Computed values

compound; space group; functional; remark; highest zone-center phonon frequency [cm-1]
Cu3Ag2Pt; P2/m; r²SCAN; without LO-TO splitting; 226